Within LDA, Cu3Al [No. 194] is found to have a formation enthalpy of -0.21 eV/atom. Experiment gives Cu3Al (phase not stated) a formation enthalpy of -16.8 kcal/mol, or -0.182 eV/atom (298 K).